First-principles data

Ti9Nb (P-6m2) by rev-vdW-DF2 -> density of electronic states g(E) within roughly 0.2 eV on either side of the Fermi level 1.276 states/eV per atom
Ge2SiC (Pmm2), -1% uniaxial strain parallel to [010] by PET-MAD-S 1.6 (machine-learned potential) (remark: doubtful: it relaxed to a cell whose proportions differ from the given one's by over 8%; without LO-TO splitting) -> highest phonon wavenumber at q = 0 (without LO–TO splitting) 646 1/cm